Computed values

[RPBE on rescaled r²SCAN geometries] CuAl2 (I4/mcm), Br at an interstitial site, p(Br2) = 1 bar, compound formation neglected (remark: not checked against measurements; the small cell strains the interstitial, raising its energy): common logarithm of the equilibrium Br-to-host atom ratio in solid solution at 100 °C = -38.9, common logarithm of the equilibrium Br-to-host atom ratio in solid solution at 400 °C = -23.8, common logarithm of the equilibrium Br-to-host atom ratio in solid solution at 800 °C = -16.8
[r2SCAN] Mo (Im-3m), Br at an interstitial site, p(Br2) = 1 bar, compound formation neglected (remark: not checked against measurements; the small cell strains the interstitial, raising its energy): common logarithm of the equilibrium Br-to-host atom ratio in solid solution at 100 °C = -121.0, common logarithm of the equilibrium Br-to-host atom ratio in solid solution at 400 °C = -68.8, common logarithm of the equilibrium Br-to-host atom ratio in solid solution at 800 °C = -44.6
[r²SCAN+rVV10 on rescaled r²SCAN geometries] Ir (Fm-3m), interstitial Br, under 1 bar each of HBr and H2, if no compound forms (remark: not checked against measurements; the small cell strains the interstitial, raising its energy): common logarithm of the equilibrium Br-to-host atom ratio in solid solution at 100 °C = -162.3, common logarithm of the equilibrium Br-to-host atom ratio in solid solution at 400 °C = -92.5, common logarithm of the equilibrium Br-to-host atom ratio in solid solution at 800 °C = -60.1
[r²SCAN+rVV10 on rescaled r²SCAN geometries] Ru (P63/mmc), one bromine atom captured by a single vacancy, vacancies in thermal equilibrium, HBr and H2 partial pressures of 1 bar each, neglecting compound formation (remark: not checked against measurements): common logarithm of the equilibrium Br-to-host atom ratio in solid solution at 100 °C = -64.5, common logarithm of the equilibrium Br-to-host atom ratio in solid solution at 400 °C = -37.6, common logarithm of the equilibrium Br-to-host atom ratio in solid solution at 800 °C = -25.0
[r2SCAN] NiAl (Pm-3m), Br at an interstitial site, p(HBr) = p(H2) = 1 bar, assuming no compound formation (remark: not checked against measurements; the small cell strains the interstitial, raising its energy): common logarithm of the equilibrium Br-to-host atom ratio in solid solution at 100 °C = -118.2, common logarithm of the equilibrium Br-to-host atom ratio in solid solution at 400 °C = -67.6, common logarithm of the equilibrium Br-to-host atom ratio in solid solution at 800 °C = -44.1